Simulation summary

Formula  System  Method  Result
intermediate of the gas-phase protolysis IrCl(CO)3 + CH3CH(CH3)OH → Ir(CH3CH(CH3)O)(CO)3 + HCl  singlet, whose only reacting bonds are the old H-O and the new Ir-O, off the path  ωB97X-D3(BJ)  d(H–Cl) for the bond formed by the reaction 1.80 Å; Mayer bond order of the H–Cl bond formed in the reaction 0.33
gas-phase protonolysis TS for SiHCl3 + HBr → SiHBrCl2 + HCl  singlet pathway  ωB97X-D3(BJ)  incipient H–Cl bond distance 1.40 Å; Mayer's bond order for the nascent hydrogen-chlorine bond 0.68
activated complex in the gas-phase protolytic reaction VCl4 + (CH3)3CNH2 → V((CH3)3CNH)Cl3 + HCl  reaction path with 2S+1 = 2  ωB97X-D3(BJ)  incipient H–Cl bond distance 1.48 Å; Mayer's bond order for the nascent hydrogen-chlorine bond 0.63
pre-reaction complex of the gas-phase protolysis IrCl3 + CH3CH(CH3)OH → Ir(CH3CH(CH3)O)Cl2 + HCl  triplet state  ωB97X-D3(BJ)  d(H–Cl) for the bond formed by the reaction 2.49 Å; Mayer bond order of the H–Cl bond formed in the reaction 0.06
pre-reaction complex of the gas-phase protolysis WCl5 + CH3C(O)OH → W(CH3C(O)O)Cl4 + HCl  in the doublet electronic state  ωB97X-D3(BJ)  d(H–Cl) for the bond formed by the reaction 2.02 Å; Mayer bond order of the H–Cl bond formed in the reaction 0.17
gas-phase protonolysis TS for SiH2ClOH + H2O → SiH2(OH)2 + HCl  singlet pathway  ωB97X-D3(BJ)  incipient H–Cl bond distance 2.03 Å; Mayer's bond order for the nascent hydrogen-chlorine bond 0.17
pre-reaction complex of the gas-phase protolysis TaCl5 + PH3 → Ta(PH2)Cl4 + HCl  spin multiplicity 1  ωB97X-D3(BJ)  d(H–Cl) for the bond formed by the reaction 3.25 Å; Mayer bond order of the H–Cl bond formed in the reaction 0.00
transition state for the gas-phase silylation reaction IrCl3 + SiHCl3 → Ir(SiCl3)Cl2 + HCl  on the triplet surface  ωB97X-D3(BJ)  incipient H–Cl bond distance 1.70 Å; Mayer's bond order for the nascent hydrogen-chlorine bond 0.35